Simulation summary

Q: What does B3LYP-D4/C-PCM with no outer waters give for [Cu(C10H8N2)(H2O)4]²⁺(aq) (octahedral, doublet, ligand bound by 2 ring N; ligand, in any protonation state: 2,2′-bipyridine)?
A: The O-H bond length of the most positive H is 0.972 Å, the zero-point energy is 676.1 kJ/mol and the coordination number of Cu is 6.